{"compound": "hydroxylated (101) face of α-cristobalite SiO₂ with 4.9 OH nm⁻² present as single silanols", "system": "band of the bend of OH bonded to Si (mixed with the Si-O stretch of OH bonded to Si; motion of the slab's own bonds; 2 modes per cell) at the reacting site before the step Ru(chd)(CO)3 → Ru(chd)(CO)2* + CO (chd = 1,3-cyclohexadiene), 1.6 nm² cell", "method": "r2SCAN+rVV10", "remark": "not checked against measurements", "infrared intensity (per cell, field normal to the surface) [km/mol]": 5.5}